DFT results

According to optB88-vdW//rev-vdW-DF2, RuF5* + AlCl3* -> AlCl3F* + RuF4* on Al/Ru-terminated RuAl (110) (remark: this method puts whole depositions too far uphill) has a reaction energy at infinite separation of the adsorbed species of -1.40 eV.
At the HSE06-D3(BJ)//r2SCAN+rVV10 level, the ligand transfer F* + SiF2Cl2 → Cl* + SiF3Cl, which hands Cl to a top La atom (originally bonded to 9 F) on LaF3(0001) (1.33 nm² cell) (remark: not checked against measurements; other bonds change too) shows a reaction energy ΔE = E(separated products) − E(separated reactants) of -0.78 eV, an energy of reaction from the isolated reactants to the adsorbed products, without desorption of -1.28 eV and an E_des(product) of 0.50 eV.